Formula & Symmetry & System & Method & Remark & Result \\
\hline
Ga$_{2}$TeSe & P3m1 & ultrathin sheet, 4 layers & PBE+D3(BJ) & - & cleavage energy 0.32 J/m² \\
Au$_{2}$Ag (010) surface & Immm & 10.2 Å film & DFT-LDA & - & density of states within about 0.2 eV of the Fermi level 0.296 states/eV per atom \\
GaAlN$_{2}$ & P3m1 & under -2% of biaxial strain in the (0001) plane & LAK & - & calculated widest gap near the Fermi level 3.872 eV; calculated gap between filled and empty levels 3.872 eV \\
Al$_{2}$TaNbO$_{8}$ & P1 & fluorine dopant on an oxygen site (site 4 of 8), 1 in 24 & DFT (PBE) & - & net spin moment of the cell 1 μB; largest spin moment on one atom 0.696 μB \\
HfSTe & C2/m & - & PBE+D3(BJ) & - & volume 25.7 Å³ per atom \\
TaNb$_{3}$C$_{4}$ & P$\bar{6}$m2 & - & DFT (PBEsol) & - & lattice constant a 3.673 Å; lattice constant c 8.798 Å \\
InGa$_{3}$TeSe$_{3}$ & P3m1 & antimony dopant on a tellurium site, 1 in 4 & PBE+D3(BJ) & doubtful: the moment doesn't fit the electron count, so bands are partly filled on this k-mesh & net spin moment of the cell 0.667 μB; largest spin moment on one atom 0.146 μB \\
Hg$_{2}$SeTe (11$\bar{2}$0) surface & P3m1 & 6.6 Å film & DFT-LDA & - & electron affinity 4.48 eV \\
rock-salt BaS & Fm-3m & (110) surface, 11.4 Å film & DFT (PBE) & - & mean distance to the nearest neighbour 3.113 Å; distance between the film's outermost nuclei 8.893 Å; shortest distance between two atoms 3.076 Å \\
Na$_{3}$LiTa$_{4}$O$_{12}$ & R32 & - & mBJ & - & calculated band gap 4.27 eV \\
quasi-skutterudite Ca$_{3}$Rh$_{4}$Sn$_{13}$ & - & aluminum dopant on a tin site (12-fold site), 1 in 26 & TPSS & - & density of states within about 0.4 eV of the Fermi level 0.397 states/eV per atom \\
HfZr$_{4}$C$_{2}$N$_{3}$ & Cm & boron dopant on a carbon site (next to 2 Hf and 4 Zr), 1 in 6 & DFT (PBEsol) & doubtful: it includes the strain energy of another functional's geometry & substitution energy 0.93 eV \\